Simulation summary

We ran r2SCAN meta-GGA on BaPb3 in R-3m, rhombohedral and found that its unit cell dimension a is 7.391 Å, its unit-cell edge length c is 26.11 Å, its density is 9.183 g/cm³, its average nearest-neighbor distance is 3.380 Å and its minimum atomic pair distance r_min is 3.164 Å. Experiment gives it a = 7.287, c = 25.77 Å (hR9) and a density of 9.62 g/cm³ (Mg3In type, single crystal, X-ray density, single-crystal X-ray diffraction).
When Ge substituting for Al (13-fold site) in Co3CuAl4 in P4/mmm, tetragonal (site fraction 1/16) is calculated with r2SCAN meta-GGA (remark: doubtful: the cells may be in different spin or electronic states, so their differences needn't come from the stated change), the unit cell dimension a is 2.858 Å, the unit-cell edge length c is 11.54 Å, the ⟨dNN⟩ (dopant site, 13-fold coordination) is 2.635 Å and the relative variation of the volume per atom is 1.156 %.